Simulation summary

## Pt2Mo-type Ni₂V [Immm], (010)-plane biaxial strain: -0.75%
DFT-PBEsol results
maximum distance from Ni to its first-shell neighbors: 2.508 angstrom
ε_zz (z normal to the (010) plane): 0.996 %

## iron nickel boride (FeNiB) [Fmmm], (100)-plane biaxial strain: -1.5%
DFT-PBEsol results
maximum distance from Ni to its first-shell neighbors: 2.092 angstrom
ε_zz (z normal to the (100) plane): 1.514 %

## CoPt₂Ni intermetallic [Pmmm]
DFT-PBEsol results
maximum distance from Ni to its first-shell neighbors: 2.669 angstrom

## cobalt nickel silicide (Co₃NiSi₈) [Cmmm], 16 GPa
DFT-PBE results
maximum distance from Ni to its first-shell neighbors: 2.291 angstrom
ΔV/V: -7.403 %

## NiFe intermetallic [C2/m], -0.8% uniaxial deformation along [001]
DFT-PBE results
maximum distance from Ni to its first-shell neighbors: 2.587 angstrom
avg. transverse strain ε_T: 0.237 %

## ordered NiGe₀.₅Si₀.₅ [Pmn2₁], (010)-plane biaxial strain: -1%
DFT-PBEsol results
maximum distance from Ni to its first-shell neighbors: 2.878 angstrom
ε_zz (z normal to the (010) plane): 1.030 %

## palladium nickel germanide (PdNiGe₂) [P2₁/m], (001)-plane biaxial strain: -1%
DFT-PBE results
maximum distance from Ni to its first-shell neighbors: 2.960 angstrom
ε_zz (z normal to the (001) plane): 1.257 %

## MnFe4Pt2Ni3 [Pm], +1% uniaxial strain along [010]
DFT-PBE results
maximum distance from Ni to its first-shell neighbors: 2.696 angstrom
avg. transverse strain ε_T: -0.270 %

## Fe₃Pt₄Ni₅ intermetallic [Amm2]
DFT-PBEsol results
maximum distance from Ni to its first-shell neighbors: 2.765 angstrom

## Mn₂PtNi₅ intermetallic [Cmmm], +1% uniaxial deformation along [100]
DFT-PBEsol results
maximum distance from Ni to its first-shell neighbors: 2.626 angstrom
avg. transverse strain ε_T: -0.357 %

## cobalt nickel silicide (CoNi₃Si₄) [Pm], (010)-plane biaxial strain: +4.5%
DFT-PBE results
maximum distance from Ni to its first-shell neighbors: 2.833 angstrom
ε_zz (z normal to the (010) plane): -7.166 %

## cobalt nickel silicide (Co₃Ni₂Si₁₀) [Immm], (001)-plane biaxial strain: -2%
DFT-r2SCAN results
maximum distance from Ni to its first-shell neighbors: 2.354 angstrom
ε_zz (z normal to the (001) plane): 1.480 %

## GeNiPdSi [Pm], (001)-plane biaxial strain: +4.5%
DFT-PBEsol results
maximum distance from Ni to its first-shell neighbors: 3.005 angstrom
ε_zz (z normal to the (001) plane): -4.987 %

## nickel cadmium oxide (NiCdO₄) [Imma]
DFT-PBEsol results
maximum distance from Ni to its first-shell neighbors: 1.888 angstrom

## Ru7Ni3 [Amm2], +0.8% biaxial strain in the (100) plane
DFT-PBE results
maximum distance from Ni to its first-shell neighbors: 2.712 angstrom
ε_zz (z normal to the (100) plane): -0.464 %

## Ni₃Ag₃Sn₂ intermetallic [Pm], -0.8% uniaxial deformation along [100]
DFT-PBEsol results
maximum distance from Ni to its first-shell neighbors: 2.959 angstrom
avg. transverse strain ε_T: 0.271 %

## nickel carbide [Pnma]
DFT-r2SCAN results
maximum distance from Ni to its first-shell neighbors: 1.966 angstrom

## RuPdNi2Si4 [Pm], +2.25% uniaxial strain along [010]
DFT-PBEsol results
maximum distance from Ni to its first-shell neighbors: 2.451 angstrom
avg. transverse strain ε_T: -0.747 %

## PtNi3Si4 [Cmc21], -0.8% uniaxial strain along [010]
DFT-PBE results
maximum distance from Ni to its first-shell neighbors: 2.786 angstrom
avg. transverse strain ε_T: 0.260 %

## titanium platinum nickel silicide (TiPtNi₂Si₄) [Pm], (001)-plane biaxial strain: -0.8%
DFT-PBE results
maximum distance from Ni to its first-shell neighbors: 2.730 angstrom
ε_zz (z normal to the (001) plane): 0.955 %

## cobalt nickel carbide (Co₃NiC₂) [Pm], (001)-plane biaxial strain: +2.4%
DFT-PBEsol results
maximum distance from Ni to its first-shell neighbors: 1.952 angstrom
ε_zz (z normal to the (001) plane): -2.901 %

## AgCu₄NiSn₂ intermetallic [Amm2]
DFT-PBEsol results
maximum distance from Ni to its first-shell neighbors: 2.864 angstrom

## barium nickel arsenide (BaNi₂As₂) [C2/m], (001)-plane biaxial strain: -1.6%
DFT-PBEsol results
maximum distance from Ni to its first-shell neighbors: 2.382 angstrom
ε_zz (z normal to the (001) plane): 1.214 %

## RuNiSi2 [P21], +1% biaxial strain in the (001) plane
DFT-PBEsol results
maximum distance from Ni to its first-shell neighbors: 2.908 angstrom
ε_zz (z normal to the (001) plane): -0.885 %

## cobalt nickel silicide (CoNi₃Si₈) [Cmmm], (001)-plane biaxial strain: +0.5%
DFT-PBEsol results
maximum distance from Ni to its first-shell neighbors: 2.346 angstrom
ε_zz (z normal to the (001) plane): -0.338 %

## Ni₂AuSn intermetallic [Cmcm], (001)-plane biaxial strain: +1.2%
DFT-PBEsol results
maximum distance from Ni to its first-shell neighbors: 2.796 angstrom
ε_zz (z normal to the (001) plane): -1.208 %

## NiAuSn₈ intermetallic [C222], (100)-plane biaxial strain: -2.4%
DFT-PBEsol results
maximum distance from Ni to its first-shell neighbors: 2.707 angstrom
ε_zz (z normal to the (100) plane): 1.853 %

## ordered NiGe₀.₂₅Si₀.₇₅ [Pm], -0.75% uniaxial deformation along [001]
DFT (LDA) results
maximum distance from Ni to its first-shell neighbors: 2.717 angstrom
avg. transverse strain ε_T: 0.236 %

## titanium nickel germanide (TiNiGe) [Pnma], (010)-plane biaxial strain: +2.4%
DFT-PBEsol results
maximum distance from Ni to its first-shell neighbors: 3.056 angstrom
ε_zz (z normal to the (010) plane): -2.450 %

## Fe₄Ni intermetallic [Fmmm], (001)-plane biaxial strain: -0.5%
DFT (LDA) results
maximum distance from Ni to its first-shell neighbors: 2.376 angstrom
ε_zz (z normal to the (001) plane): 0.402 %

## cobalt nickel silicide (Co₂NiSi₆) [Immm], 5 GPa
DFT-PBE results
maximum distance from Ni to its first-shell neighbors: 2.328 angstrom
ΔV/V: -2.687 %

## NbNi3 [Pmmn], +1.5% biaxial strain in the (001) plane
DFT-PBEsol results
maximum distance from Ni to its first-shell neighbors: 2.639 angstrom
ε_zz (z normal to the (001) plane): -1.289 %